Q: What does r2SCAN give for tetragonal Ga2Te3 (gallium telluride) [I4_1md] (+0.75% biaxial strain in the (001) plane)?
A: The cell volume per atom is 36 Å³ per atom.

Task: estimate the optB88-vdW result for cubic intermetallic NiAu3Al8 [Pm-3m] (remark: doubtful; without LO-TO splitting).
Answer: highest phonon wavenumber at q = 0 (without LO–TO splitting) 313 1/cm

Task: estimate the PBEsol result for triclinic InPS3Se [P1].
Answer: E_f -0.4 eV per atom

Q: What does LAK give for cubic W6SiAs [Pm-3]?
A: The cell volume per atom is 16 Å³ per atom.

Task: estimate the r2SCAN result for rhombohedral CdIn2SiO6 [R3] (+2.25% biaxial strain in the (0001) plane).
Answer: total energy per atom referenced to zero strain 14.25 meV per atom and half-trace of the in-plane stress tensor (compression negative) 8.690 GPa

Task: estimate the MS0 result for GeSn [Pmma].
Answer: cell volume per atom 29 Å³ per atom

Q: What does HSE06 give for trigonal BaMg2N2 (barium magnesium nitride) [P-3m1] (at 3 GPa)?
A: The theoretical E_g is 1.9 eV.

Q: What does LDA give for hexagonal intermetallic PtRh [P-6m2]?
A: The in-plane ρλ product is 4.243 10⁻¹⁶ Ω m² and the out-of-plane (c-axis) ρλ product is 3.462 10⁻¹⁶ Ω m².

Experiment gives In2O3 (cubic, Ia-3) a band gap of 2.8 eV.
Task: estimate the r2SCAN0 result for In2O3 [P63/mmc].
Answer: theoretical smallest direct gap 3.690 eV

Task: estimate the HSEsol+SOC result for monoclinic TiSnSe4 (titanium tin selenide) [C2/m] (+2.4% biaxial strain in the (100) plane, other dimensions held).
Answer: electronic density of states near the Fermi level (within about 0.2 eV) 0.228 states/eV per atom

Q: What does HSEsol give for tetragonal CuGaCl4 (copper gallium chloride) [I-4]?
A: The theoretical smallest direct gap is 4.001 eV.

Task: estimate the AFQMC result for orthorhombic ZnGeO3 [Amm2].
Answer: E_coh 4.479 eV per atom

Q: What does SCAN0 give for Cu2CrS4 [P-42m] (-2% biaxial strain in the (001) plane)?
A: The theoretical smallest direct gap is 2.065 eV.

Experimentally, Fe3O4 (Fd-3m) at ambient pressure has an ordered moment of 3.82 μB (for Fe, A site, polarized neutron diffraction).
Task: estimate the HSE06 result for magnetite (Fe3O4) (at 15 GPa) (remark: doubtful: the run may have ended in a false, metastable or unconverged electronic or spin state).
Answer: largest atomic spin magnetic moment 3.991 μ_B

Q: What does PBEsol give for trigonal In3GaSb2As2 [P3m1]?
A: The lowest Γ-point phonon frequency excluding acoustic modes (imaginary reported as negative) is 26.09 1/cm, the average lattice thermal conductivity at 300 K is 5.070 W/m-K, the κ_L (⊥ c, 300 K) is 5.501 W/m-K, the phonon thermal conductivity along the c-axis at 300 K is 4.207 W/m-K and the Tr(κ_L)/3 at 300 K with zero isotopic mass variance is 5.085 W/m-K.

Task: estimate the PBEsol result for orthorhombic PdAgO2 (palladium silver oxide) [Pmmm] (+2% biaxial strain in the (001) plane).
Answer: lowest Γ-point phonon frequency excluding acoustic modes (imaginary reported as negative) 117.7 1/cm